Computed values

r2SCAN run on amorphous In-Ga-Zn oxide (In:Ga:Zn = 1:3:2), O atom (bonded to 1 Ga and 3 Zn; 2.82 Å from the defect) at an O vacancy (charge 0; the missing O was bonded to 1 In, 1 Ga and 2 Zn; nearest metals Ga at 1.4 Å, Zn at 1.4 Å, In at 2.5 Å, Zn at 2.7 Å and Zn at 3.4 Å) (remark: not checked against measurements; a learned potential made the glass; with the core hole its sign may differ) finished: initial-state O 1s core-level shift (CLS) from the mean O binding energy in the defect-free film = 0.33 eV, initial-state ΔBE(O 1s) vs. the same atom without the defect = -0.01 eV
PBEsol ΔSCF on r²SCAN geometries run on amorphous ZrO2 sandwiched between TiN(001) electrodes, mean line of the regular Ti atoms inside the electrode in a stack (remark: one small model of the interface; the stack has a lower, rebuilt form) finished: Ti 2p3/2 core-level binding energy referenced to EF and calibrated against one experimental peak = 455.57 eV
r2SCAN run on low-density non-crystalline InGaZnO4 (mass density 5.53 g/cm³), In atom (bonded to 4 O; 3.29 Å from the defect) at an O vacancy (charge +2; the missing O was bonded to 3 In and 1 Zn; nearest metals In at 2.2 Å, In at 2.4 Å, In at 2.8 Å, In at 3.3 Å and Zn at 3.5 Å) (remark: such values missed their lab check, which had only other elements; a learned potential made the glass; includes a lasting rearrangement of the glass) finished: C_Q (e²qQ/h) of ¹¹⁵In = 288 MHz, EFG tensor asymmetry = 0.85
PBE0-D3(BJ) run on the gas-phase reaction BCpMe2 → BCpMe + Me finished: d_reactant(B-C), leaving ligand = 1.569 Å, cumulative Wiberg-Mayer bond order of the leaving ligand to the remaining fragment = 1.03, compliance-based force constant of the bond that breaks = 364 N/m, q_Bader(leaving ligand) in the reactant = -0.67 e, vertical bond dissociation energy, electronic energy only = 485 kJ/mol